Within r2SCAN with spin-orbit coupling, ΔSCF scaled to measurement, double perovskite cesium sodium scandium chloride (ion: Bi3+) is found to have an E_abs(Bi³⁺, A band) of 3.91 eV and an E_em(Bi³⁺) of 3.76 eV. Cs2LiScBr6 (P-3m1) (ion: Bi3+) was studied in r2SCAN with spin-orbit coupling, ΔSCF scaled to measurement, where its E_abs(Bi³⁺, A band) equals 3.28 eV and its E_em(Bi³⁺) equals 3.05 eV. Within r2SCAN with spin-orbit coupling, ΔSCF scaled to measurement, Na3LuBr6 (P21/c) is found to have an E_abs(Bi³⁺, A band) of 3.29 eV. RbSrCl3 (Pm-3m) was studied in r2SCAN with spin-orbit coupling, ΔSCF scaled to measurement, where its E_abs(Bi³⁺, A band) equals 3.67 eV.